Within rev-vdW-DF2, ordered GeS0.5Se0.5 (P21/m, no. 11) (+1.2% biaxial strain in the (001) plane) is found to have a largest Ge–ligand distance in the first coordination shell of 2.597 Å and a strain perpendicular to the (001) plane of -0.519 %.
Pt4GeSi3 (Pmn21) (+2.4% biaxial strain in the (010) plane) was studied in PBEsol, where its largest Ge–ligand distance in the first coordination shell equals 2.970 Å and its strain perpendicular to the (010) plane equals -2.344 %.
Within rev-vdW-DF2, SnGe3SSe3 (Pm, no. 6) (at 1 GPa) is found to have a largest Ge–ligand distance in the first coordination shell of 2.643 Å and a volume strain εV of -3.062 %.
SnGeSi2O8 (C2, no. 5) (+1.2% biaxial strain in the (001) plane) was studied in PBEsol, where its largest Ge–ligand distance in the first coordination shell equals 1.742 Å and its strain perpendicular to the (001) plane equals -0.269 %.
Within PBE, CoNiGeSi (P21, no. 4) (-1% biaxial strain in the (100) plane) is found to have a largest Ge–ligand distance in the first coordination shell of 2.898 Å and a strain perpendicular to the (100) plane of 1.055 %.
Ge2Ga2Te5 (R3m, no. 160) (+0.75% biaxial strain in the (0001) plane) was studied in rev-vdW-DF2 (remark: doubtful: the result may have an error that comes from the set-up or the analysis), where its largest Ge–ligand distance in the first coordination shell equals 3.114 Å.
Si2CGe (Cm) (+1% biaxial strain in the (001) plane) was studied in PBEsol, where its largest Ge–ligand distance in the first coordination shell equals 2.452 Å and its strain perpendicular to the (001) plane equals -0.669 %.
GeSi3O8 (C2/m) (-0.5% biaxial strain in the (100) plane) was studied in PBEsol, where its largest Ge–ligand distance in the first coordination shell equals 1.897 Å and its strain perpendicular to the (100) plane equals 0.514 %.